First-principles data

r2SCAN+rVV10 gives InSiS3 (#162) a sliding barrier ΔE_slide of 1.21 meV Å⁻².
r²SCAN gives IrS2 (P-3m1) a volumetric mass density of 8.05 g/cm3, an energy relative to competing phases of 142 meV per atom, a cohesion energy of 4.70 eV/atom and a DOS(EF) of 0.47 per eV per atom. When IrS2 (Pnma) is measured, the density is 8.43 g/cm³ (298 K) and the cohesive energy is 4.77 eV per atom.
r²SCAN predicts that LaPd2In2 (#11) has a mean atomic volume of 23.0 Å^3/atom.
r²SCAN predicts that Cu2ZnGeTe2S2 (#31) has a net magnetic moment μ of 0.00 μB per atom.
r²SCAN gives Hg3BeTe4 (#121) a ΔEf of -0.25 eV/atom.
r²SCAN predicts that Al2Ti7O15 (#12) (remark: the magnetic order is undecided) has a net magnetic moment μ of 0.13 μB per atom.
r²SCAN gives Zn2FeAl3O8 (#166) a mean atomic volume of 9.7 Å^3/atom.
derived from HSE06, and from the study of doping limits (r2SCAN+rVV10, against HSE06's band edges) predicts that Hg2CdSe3 (#9) has a Fermi energy range ΔEF between the two doping limits of 1.27 eV.